Calculated properties

## the gas-phase protolysis NiH(tmeda)Cl + H2 → NiH2(tmeda) + HCl, tmeda: tetramethylethylenediamine
collision-limit rate theory on PW6B95-D3(BJ)//ωB97X-D3(BJ) results
remark: the same calculation in ωB97M-V missed its lab check on rates; no saddle was found, and the real rate may be far lower; a ground state's spin is unsure; needs a change of spin, so may be far slower
log10 of the upper limit to the high-pressure rate constant (cm³ molecule⁻¹ s⁻¹) for the triplet pathway at 100 °C: -28.6
log10 of the upper limit to the high-pressure rate constant (cm³ molecule⁻¹ s⁻¹) for the triplet pathway at 200 °C: -24.5
log10 of the upper limit to the high-pressure rate constant (cm³ molecule⁻¹ s⁻¹) for the triplet pathway at 300 °C: -21.8
log10 of the upper limit to the high-pressure rate constant (cm³ molecule⁻¹ s⁻¹) for the triplet pathway at 400 °C: -19.9

## TiAl3 (I4/mmm), bromine in an interstitial position, Br takes a site of Al and pushes that atom out, under 1 bar each of HBr and H2, if no compound forms
PBEsol on rescaled r2SCAN geometries results
remark: not checked against measurements
log₁₀ c_eq (dissolved Br atoms per host atom, T = 100 °C): -69.4
log₁₀ c_eq (dissolved Br atoms per host atom, T = 400 °C): -40.5
log₁₀ c_eq (dissolved Br atoms per host atom, T = 800 °C): -27.0